DFT results

DFT-r2SCAN gives Ca2SiO4 (Fddd) a magnetic moment per atom of 0.00 Bohr magnetons per atom.
DFT-r2SCAN gives ordered Na0.5Li0.5O2 (C2) (remark: the magnetic order is undecided) a magnetic moment per atom of 0.33 Bohr magnetons per atom.
DFT-PBEsol predicts that spinel LiTi2O4 (Fd-3m) has a magnetic moment per atom of 0.00 Bohr magnetons per atom.
DFT-r2SCAN gives K2FeIO6 (P-3m1) a magnetic moment per atom of 0.00 Bohr magnetons per atom.
DFT-PBE predicts that chalcopyrite BeCN2 (I-42d) has a magnetic moment per atom of 0.00 Bohr magnetons per atom.
LAK gives RbBeP (P63/mmc) a magnetic moment per atom of 0.00 Bohr magnetons per atom.
optB86b-vdW gives vacancy-ordered double perovskite Cs2PdBr6 a magnetic moment per atom of 0.00 Bohr magnetons per atom.
DFT-PBE gives Ca5Sn3 (I4/mcm) a magnetic moment per atom of 0.00 Bohr magnetons per atom.